{"compound": "ordered Ta₀.₅Nb₀.₅Tc", "space_group": "Fm3̄m, No. 225", "system": "(111) facet", "method": "r2SCAN", "surface formation energy [J/m²]": 3.32}
{"compound": "RbTmW₂O₈", "space_group": "C2/c, No. 15", "method": "HSE06", "formation energy from the elements [eV atom⁻¹]": -2.57}
{"compound": "GdRhZn₄", "space_group": "F4̄3m, No. 216", "method": "r2SCAN+rVV10", "formation energy from the elements [eV atom⁻¹]": -0.49}
{"compound": "Ti₃MoGa₂", "space_group": "P3̄m1, No. 164", "method": "r2SCAN, at 300 K with vibrations", "vibrationally corrected r²SCAN volume at 300 K [Å³ per atom]": 15.68}